Simulation summary

Within r²SCAN+rVV10, a free-standing (101) slab of tetragonal (P42/nmc) ZrO2 with 6 cation layers (indexed on a 3.6 × 3.6 × 5.2 Å cell, with 2 H2O taken up on each face, doped with 2 La for Zr and 1 O vacancy per 45 Å² cell, dopants in the outermost cation layer) (remark: this method missed its lab check; includes a lasting rearrangement of the host) is found to have an energy change on moving La from the middle of the film to the given site (negative if favorable) of -0.749 eV per La.

Within r²SCAN+rVV10, a freestanding HfO2 membrane with (010) faces and 6 cation layers, derived from the polar oIII polymorph (Pca2_1) (polar axis c, 2×1 cell, bare, doped with 2 La for Hf and 1 O vacancy per 53 Å² cell, dopants in the outermost cation layer at the face with the higher vacuum level before doping) (remark: this method missed its lab check; includes a lasting rearrangement of the host; includes the doped film's leaving its phase with the dopants in the middle) is found to have an energy change on moving La from the middle of the film to the given site (negative if favorable) of -0.390 eV per La.